{"compound": "intermetallic In₂Cd", "space_group": "I4/mmm, no. 139", "method": "DFT (LDA)", "remark": "doubtful", "⟨v_F⟩ [10⁵ m/s]": 12.44}
{"compound": "ordered Hf₀.₅Zr₀.₅", "space_group": "P-6m2, no. 187", "method": "DFT (PBE)", "remark": "doubtful", "⟨v_F⟩ [10⁵ m/s]": 3.109}
{"compound": "intermetallic TiVMnFe", "space_group": "P4mm, no. 99", "method": "DFT (PBEsol)", "⟨v_F⟩ [10⁵ m/s]": 3.518}
{"compound": "calcium trisulfide (CaS₃)", "space_group": "Pmm2, no. 25", "system": "at 1 gigapascals", "method": "optB86b-vdW", "⟨v_F⟩ [10⁵ m/s]": 13.21}